[DD-PBE0 on HSE06 geometries] wurtzite GaN, calcium-on-gallium substitution (Ca_Ga), charge +1, spin 1, about Cs symmetry, nucleus: Ga with 4 N at 1.93 to 1.95 Å, 4.68 Å from the atom with the most spin, mean of 2 alike (remark: the isotropic part lacks core polarization): gallium-69 contact hyperfine constant = -5.94 MHz, axial hyperfine coupling constant b of ⁶⁹Ga (with A∥ = a + 2b) = 1.62 MHz